{"formula": "amorphous Fe64B25Ge11 alloy", "xc": "DFT (r2SCAN)", "remark": "a learned potential made the glass", "volumetric mass density [g cm⁻³]": 7.29}
{"formula": "amorphous Hf84Zr16 oxide", "xc": "r²SCAN+rVV10", "remark": "a learned potential made the glass", "volumetric mass density [g cm⁻³]": 8.85}
{"formula": "amorphous Hf91Sc9 oxynitride with 7% N", "xc": "r²SCAN+rVV10", "remark": "a learned potential made the glass", "volumetric mass density [g cm⁻³]": 9.17}
{"formula": "a-Ge22Sb12Se66", "xc": "r²SCAN+rVV10", "remark": "a learned potential made the glass", "mass per unit volume [g cm⁻³]": 4.458, "modulus of elasticity in tension [GPa]": 15.206, "average coordination number": 2.577, "average bond distance [Å]": 2.450, "formation energy [eV atom⁻¹]": -0.203}